Calculated properties

[GGA-PBEsol] MgZnGa (P-6m2), (11-20) surface, 10.8 Å film: surface energy = 0.90 J/m2